Simulation summary

## Pt-Cu-Au compound PtCuAu2 (space group R3m)
r2SCAN results
colour CIELAB (L*): 83
colour CIELAB (a*): 1
colour CIELAB (b*): 5
colour CIELAB (C*): 5

## Sc-Fe-Sn compound Sc2Fe3Sn (space group P6_3/mmc)
r2SCAN results
colour CIELAB (L*): 77
colour CIELAB (a*): 1
colour CIELAB (b*): 1
colour CIELAB (C*): 1

## V-Mo-Cr compound V4Mo3Cr2 (space group C2/m)
r2SCAN results
colour CIELAB (L*): 82
colour CIELAB (a*): -1
colour CIELAB (b*): 2
colour CIELAB (C*): 3

## Sc-Zn-Sn compound Sc2Zn3Sn3 (space group Pmmm)
r2SCAN results
colour CIELAB (L*): 86
colour CIELAB (a*): -2
colour CIELAB (b*): 4
colour CIELAB (C*): 5

## La-Mg-Zn compound La3Mg2Zn (space group Cmmm)
r2SCAN results
colour CIELAB (L*): 82
colour CIELAB (a*): -1
colour CIELAB (b*): 1
colour CIELAB (C*): 2

## La-Ni-Al compound La2NiAl7 (space group I4_1md)
r2SCAN results
colour CIELAB (L*): 80
colour CIELAB (a*): 2
colour CIELAB (b*): 0.00
colour CIELAB (C*): 2

## CaCuBN (space group P4/nmm)
r2SCAN results
colour CIELAB (L*): 68
colour CIELAB (a*): 4
colour CIELAB (b*): 26
colour CIELAB (C*): 26

## Ag-Ga-Al compound AgGa2Al2 (space group R-3m)
r2SCAN results
colour CIELAB (L*): 96
colour CIELAB (a*): 0.00
colour CIELAB (b*): 0.00
colour CIELAB (C*): 0.00